Simulation summary

SrBi2Ta2O9 (space group I4/mmm); HSE06 hybrid DFT; calculated band gap 3.60 eV; vs experimental value: SrBi2Ta2O9 (Cmc21): band gap = 3.94 eV (photoconductivity)
tetragonal La8Hf15MoIr16 (space group P-4m2, #115), no spin; r2SCAN meta-GGA; energy of formation -0.87 eV/atom
rhombohedral AgIrS2 (space group R-3m, #166); HSE06 hybrid DFT; calculated band gap 1.84 eV
tetragonal CaMnFeGe2 (space group I-4m2, #119), (105) face; r2SCAN meta-GGA; surface energy 1.14 J/m2